Relaxed structures from a DFT study of an extra S atom in amorphous Ru50Ta50

They can include metastable forms, forms that only their symmetry keeps from distorting, and reference structures, such as a clean host or a free molecule. Many lattices were held, and may come from another functional. Learned potentials proposed many of the starting structures, and made any amorphous part.

A cell of the glass with one added S atom (50 Ru, 1 S and 50 Ta atoms), relaxed in r2SCAN:
101
Lattice="11.4335 -0.0151 0.0539 -0.0152 12.0234 -0.1531 0.0526 -0.1505 11.7445" pbc="T T T"
Ru 7.199 4.485 0.026
S 5.662 2.733 0.099
Ta 8.039 1.339 0.18
Ru 5.642 0.246 0.291
Ta 3.449 10.902 0.37
Ru 1.941 8.412 0.523
Ru 8.128 10.771 0.493
Ru 3.45 2.04 0.697
Ru 11.353 6.36 0.688
Ta 9.992 8.759 0.789
Ru 7.315 8.207 0.993
Ru 0.719 10.591 0.979
Ru 4.238 4.948 1.116
Ta 4.39 8.014 1.174
Ta 10.213 -0.004 1.538
Ru 0.524 2.193 1.649
Ta 8.805 6.037 1.746
Ru 9.078 2.87 1.953
Ru 6.226 6.132 2.098
Ta 2.243 6.171 2.089
Ta 5.921 10.62 2.312
Ta 6.118 2.093 2.409
Ta 11.393 4.5 2.456
Ru 3.18 9.908 2.655
Ta 2.88 3.305 2.861
Ta 0.708 8.644 2.947
Ta 1.526 0.17 2.989
Ru 4.123 0.53 2.99
Ta 8.749 9.404 2.98
Ru 8.075 0.162 3.104
Ta 7.07 4.38 3.535
Ru 10.245 7.114 3.518
Ru 5.548 8.32 3.455
Ru 10.776 10.94 3.658
Ta 10.33 1.654 3.894
Ta 4.468 5.798 3.987
Ru 9.802 4.432 4.325
Ru 1.264 5.686 4.36
Ru 3.103 7.907 4.398
Ru 0.939 2.863 4.544
Ta 7.682 7.031 4.591
Ru 7.982 2.296 4.726
Ru 5.138 2.845 4.705
Ru 7.148 9.988 4.745
Ta 6.037 0.407 4.868
Ta 1.829 10.165 5.125
Ru 4.357 10.513 5.103
Ta 2.987 1.199 5.228
Ta 8.79 11.86 5.515
Ta 10.35 9.219 5.573
Ru 2.961 4.049 5.659
Ru 9.829 6.451 6.037
Ru 0.883 7.786 5.987
Ta 0.223 0.279 6.132
Ta 5.404 8.215 6.094
Ta 8.131 4.503 6.207
Ru 5.649 5.32 6.213
Ru 10.111 2.485 6.493
Ta 3.049 6.345 6.556
Ta 0.307 4.723 6.72
Ru 8.059 8.647 6.822
Ru 4.811 0.864 7.193
Ta 7.172 2.042 7.186
Ru 1.684 2.185 7.168
Ru 3.281 9 7.328
Ta 6.636 11.001 7.406
Ta 4.436 3.411 7.559
Ta 2.739 11.595 7.603
Ta 0.653 9.723 7.824
Ta 7.307 6.644 7.969
Ru 9.69 10.344 8.059
Ta 10.314 7.39 8.197
Ta 9.454 0.837 8.383
Ru 2.277 4.49 8.601
Ru 1.691 7.204 8.595
Ta 9.316 4.631 8.724
Ru 4.582 6.289 8.694
Ru 5.981 8.776 8.747
Ru 0.477 0.261 8.825
Ru 6.607 4.228 8.779
Ta 0.192 2.867 9.126
Ru 4.532 11.1 9.437
Ru 2.967 1.864 9.464
Ta 5.674 1.453 9.654
Ru 7.432 11.488 9.713
Ru 8.316 2.469 9.773
Ru 11.469 5.388 9.828
Ta 8.355 8.786 9.922
Ta 3.701 8.491 10.015
Ru 1.791 10.288 10.124
Ta 4.414 4.062 10.331
Ta 0.242 8.138 10.434
Ta 10.31 10.922 10.513
Ru 9.082 6.546 10.757
Ta 2.6 6.148 10.895
Ta 6.165 6.582 10.85
Ru 10.597 1.545 11.227
Ta 5.968 9.612 11.208
Ta 1.547 0.671 11.263
Ta 9.921 3.998 11.546
Ta 1.654 3.72 11.659

A cell of the glass with one added S atom (50 Ru, 1 S and 50 Ta atoms), relaxed in r2SCAN:
101
Lattice="11.7462 -0.0309 0.1008 -0.0328 11.5284 0.1656 0.1004 0.1648 11.9206" pbc="T T T"
Ta 6.123 8.812 0.201
Ta 0.922 11.114 0.247
Ta 9.889 0.31 0.338
Ru 8.394 7.555 0.345
Ta 3.649 4.222 0.468
Ta 6.303 5.845 0.591
Ru 10.538 9.185 0.615
Ta 10.7 6.365 0.7
Ru 8.494 3.382 0.758
Ru 11.311 3.979 0.945
Ru 1.817 2.475 0.956
Ru 4.446 1.418 1.167
Ta 3.437 7.683 1.172
Ta 7.189 1.011 1.454
Ru 7.998 10.048 1.74
Ru 5.984 3.514 1.968
Ru 0.656 7.615 2.006
Ta 4.951 10.508 2.162
Ru 11.503 0.905 2.492
Ta 1.518 5.209 2.466
Ru 6.599 7.723 2.542
Ru 2.587 9.617 2.6
Ta 2.537 0.661 2.737
Ta 8.011 5.092 2.715
Ta 0.031 10 2.716
Ta 9.873 2.902 2.794
Ta 9.388 7.999 2.816
Ru 3.398 3.331 2.998
Ta 4.659 5.656 3.103
Ru 10.592 5.532 3.311
Ta 9.347 11.448 3.553
Ta 5.191 1.601 3.826
Ru 0.479 3.105 3.785
Ru 2.73 7.198 3.818
Ru 7.813 2.131 3.905
Ru 6.626 11.086 4.052
Ta 4.925 8.523 4.439
Ta 0.12 7.575 4.5
Ru 5.887 4.028 4.662
Ta 0.612 0.306 4.841
Ta 7.061 6.403 4.868
Ta 7.935 9.144 4.879
Ru 3.874 10.982 4.898
Ru 2.214 4.728 5.036
Ru 2.726 1.986 5.137
Ru 1.81 9.436 5.176
Ru 10.556 9.717 5.275
Ru 8.681 4.38 5.413
Ru 9.424 7.146 5.601
Ta 10.07 2.233 5.699
Ta 11.355 4.898 5.705
Ru 4.544 6.375 5.759
Ru 8.71 0.096 5.989
Ta 7.131 2.283 6.405
Ru 4.788 1.32 6.547
Ta 2.118 6.852 6.475
Ta 6.088 10.661 6.538
Ta 3.985 3.982 6.691
Ta 0.926 2.525 6.787
Ta 6.595 7.883 7.069
Ru 2.2 11.429 7.13
Ru 6.486 4.855 7.16
Ta 0.377 9.198 7.306
Ta 3.55 9.152 7.335
Ru 11.165 11.526 7.355
Ru 11.363 6.743 7.689
Ta 8.784 6.052 7.848
Ta 9.049 9.405 7.779
Ru 1.563 4.824 7.953
Ru 2.98 2.196 8.239
Ta 10.605 3.885 8.255
Ru 7.148 0.51 8.387
Ta 4.458 6.483 8.392
Ta 9.603 0.995 8.714
Ru 8.176 3.318 8.695
Ta 5.519 2.495 8.869
Ru 4.28 11.359 8.912
Ru 6.296 9.545 8.999
Ru 0.602 1.284 9.299
Ta 1.756 7.391 9.389
Ta 1.877 10.604 9.505
Ru 3.798 4.351 9.701
Ru 6.461 5.202 9.726
Ta 7.374 7.536 9.914
Ta 10.367 7.907 9.998
Ru 10.936 10.381 9.986
Ta 1.379 3.761 10.234
Ru 11.42 5.63 10.165
Ta 4.15 8.868 10.169
Ru 10.264 2.901 10.587
Ta 8.481 10.275 10.684
Ru 7.964 1.547 10.836
Ta 3.355 1.626 10.802
Ta 8.859 5.145 10.767
Ru 4.447 6.617 11.04
Ta 5.804 11.623 11.079
Ta 6.079 3.149 11.38
S 0.235 1.917 11.541
Ru 1.309 8.716 11.454
Ru 1.836 5.955 11.838
Ru 3.493 10.602 11.909

A cell of the glass with one added S atom (50 Ru, 1 S and 50 Ta atoms), relaxed in r2SCAN:
101
Lattice="11.7586 0.2087 -0.0592 0.2053 11.7459 -0.09 -0.057 -0.0901 11.7183" pbc="T T T"
Ta 8.926 11.387 -0.05
Ru 1.806 1.679 0.011
Ta 3.081 8.149 0.007
Ta 2.749 4.848 0.245
Ru 4.244 0.413 0.521
Ru 11.275 0.528 0.928
Ta 6.33 2.036 0.979
Ru 10.544 4.224 1.076
Ta 7.03 6.783 1.091
Ta 11.078 9.633 1.234
Ru 10.044 6.824 1.323
Ru 4.107 9.925 1.522
Ru 5.077 4.581 1.71
Ta 0.918 6.425 1.717
Ru 6.795 11.103 1.671
Ta 3.543 2.486 1.971
Ta 8.089 4.423 1.978
Ta 8.424 8.94 2.107
Ru 2.127 0.125 2.217
Ta 0.6 2.678 2.196
Ta 9.671 2.018 2.393
Ru 1.617 9.031 2.392
Ta 3.81 6.957 2.501
Ru 9.448 11.111 2.68
Ru 2.344 4.548 2.983
Ru 7.375 1.451 3.245
Ta 5.753 9.025 3.154
Ta 0.231 11.319 3.356
Ru 11.198 8.015 3.536
Ta 4.821 0.416 3.587
Ta 10.736 5.023 3.58
Ta 5.796 3.302 3.737
Ru 8.79 6.7 3.695
Ta 6.28 6.202 4.027
Ta 3.085 10.092 4.195
Ru 7.461 10.831 4.304
Ta 1.976 1.621 4.351
Ru 8.489 3.794 4.498
Ta 1.58 6.659 4.511
Ru 11.038 2.071 4.638
Ru 4.108 5.397 4.723
Ta 9.259 8.891 5.042
Ru 10.357 11.164 5.288
Ru 3.802 2.828 5.382
Ru 1.095 4.109 5.39
Ru 6.846 8.235 5.452
Ru 5.256 10.324 5.549
Ta 8.54 1.329 5.573
Ta 0.724 9.179 5.598
Ta 4.12 7.838 5.742
Ru 1.082 11.715 5.909
Ta 8.27 5.766 6.123
Ru 5.997 1.192 6.203
Ta 10.912 6.827 6.199
Ta 3.387 0.444 6.504
Ta 10.471 3.846 6.469
Ta 5.883 3.839 6.651
Ru 7.919 10.611 6.864
Ta 2.91 5.061 7.044
Ru 5.728 6.295 7.145
Ru 1.722 7.409 7.145
Ru 10.678 1.308 7.316
Ta 1.248 2.39 7.425
Ru 3.298 9.882 7.436
Ru 8.226 2.86 7.486
Ta 8.472 8.049 7.709
Ta 10.537 10.064 7.702
Ru 5.949 8.937 7.901
Ru 0.461 5.099 8.008
Ru 4.045 2.452 8.069
Ta 5.743 11.378 8.22
Ru 1.098 11.295 8.35
Ta 8.559 0.524 8.743
Ta 9.682 5.748 8.65
Ru 7.332 4.753 8.847
Ta 4.031 7.628 8.813
Ru 11.249 7.723 8.851
Ta 1.532 9.03 9.223
Ru 10.39 3.321 9.266
Ta 6.263 2.3 9.385
Ta 4.59 4.781 9.399
Ta 2.959 0.604 9.633
Ru 1.954 3.45 9.606
Ru 8.01 9.826 9.587
Ru 2.181 6.282 9.717
Ta 6.783 6.949 9.753
Ta 11.333 0.999 10.051
Ru 4.19 10.016 10.131
Ru 10.918 10.267 10.297
Ru 6.312 0.188 10.699
Ta 11.637 5.615 10.712
Ta 9.296 8.072 10.905
Ru 4.153 2.823 11.018
Ru 8.858 5.358 11.043
Ta 8.735 2.54 11.062
S 0.158 3.068 11.15
Ru 6.569 4.163 11.333
Ru 4.778 6.405 11.345
Ru 0.489 7.849 11.395
Ta 6.311 9.212 11.585
Ta 1.823 10.63 11.608

A cell of the glass with one added S atom (50 Ru, 1 S and 50 Ta atoms), relaxed in r2SCAN:
101
Lattice="11.7586 0.2087 -0.0592 0.2053 11.7459 -0.09 -0.057 -0.0901 11.7183" pbc="T T T"
Ta 2.987 8.246 -0.015
Ta 9.175 11.394 0.023
Ru 1.725 1.96 0.121
S 7.534 9.068 0.113
Ru 4.222 0.367 0.283
Ta 2.681 4.842 0.263
Ru 10.784 3.707 0.688
Ru 11.305 0.669 0.9
Ta 6.267 2.122 0.972
Ta 6.976 6.796 1.187
Ru 10.106 6.503 1.333
Ta 11.195 9.564 1.294
Ru 4.066 9.954 1.613
Ru 6.74 11.043 1.572
Ru 5.135 4.696 1.724
Ta 0.919 6.396 1.752
Ta 8.172 4.432 1.877
Ta 3.589 2.508 2.008
Ru 2.203 0.242 2.221
Ta 8.617 8.911 2.231
Ta 0.697 2.665 2.432
Ta 9.697 2.08 2.452
Ta 3.843 7.014 2.495
Ru 1.611 8.993 2.509
Ru 9.518 11.24 2.678
Ru 2.434 4.533 2.991
Ru 7.389 1.389 3.13
Ta 5.796 9.068 3.254
Ta 0.285 11.384 3.35
Ru 11.155 7.837 3.489
Ta 4.957 0.401 3.59
Ta 10.77 4.971 3.557
Ru 8.779 6.645 3.706
Ta 5.875 3.25 3.768
Ta 6.269 6.215 3.988
Ta 3.123 10.143 4.196
Ru 7.502 10.787 4.309
Ta 2.083 1.506 4.518
Ru 8.5 3.749 4.466
Ta 1.592 6.488 4.567
Ru 11.004 2.059 4.668
Ru 4.162 5.299 4.729
Ta 9.252 8.851 5.103
Ta 0.585 9.103 5.343
Ru 10.277 11.173 5.25
Ru 1.117 3.982 5.4
Ru 3.91 2.727 5.471
Ru 6.841 8.263 5.541
Ta 8.445 1.361 5.615
Ta 4.105 7.793 5.596
Ru 5.239 10.394 5.658
Ru 1.04 11.645 5.919
Ta 8.254 5.733 6.086
Ta 10.857 6.771 6.199
Ru 6.032 1.167 6.395
Ta 10.472 3.803 6.444
Ta 5.934 3.855 6.714
Ta 3.393 0.291 6.823
Ru 2.763 9.621 6.858
Ru 7.978 10.591 6.941
Ru 1.544 7.23 6.99
Ta 2.913 4.974 7.06
Ru 5.607 6.4 7.133
Ru 10.692 1.247 7.345
Ta 1.217 2.281 7.484
Ta 10.565 10.034 7.646
Ru 8.316 2.874 7.657
Ta 8.437 7.979 7.779
Ru 0.413 5.025 8.025
Ru 5.919 9.016 7.979
Ru 4.141 2.555 8.133
Ru 1.195 11.343 8.49
Ta 5.861 11.474 8.473
Ta 9.648 5.588 8.623
Ru 7.197 5.062 8.703
Ta 3.963 7.662 8.684
Ta 8.686 0.487 8.82
Ru 11.182 7.604 8.859
Ta 1.4 8.898 9.133
Ru 10.534 3.302 9.332
Ta 6.372 2.46 9.445
Ta 4.59 4.886 9.422
Ru 3.614 10.302 9.359
Ru 1.936 3.518 9.601
Ta 2.843 1.063 9.727
Ru 2.16 6.294 9.673
Ru 8.059 9.774 9.655
Ta 6.733 7.148 9.931
Ta 11.412 1.172 10.148
Ru 11.022 10.254 10.307
Ta 11.72 5.384 10.734
Ru 6.707 0.325 10.775
Ta 9.559 7.894 10.865
Ru 8.934 5.23 11.02
Ta 5.344 9.696 10.997
Ta 8.805 2.538 11.098
Ru 4.179 2.954 11.124
Ru 6.546 4.359 11.271
Ru 4.687 6.506 11.385
Ru 0.465 7.725 11.403
Ta 1.832 10.741 11.56
